{"formula": "AlRuMo6", "sg": "#200", "xc": "PET-MAD-S 1.6 (machine-learned potential)", "volume per atom [Å3/atom]": 15.2}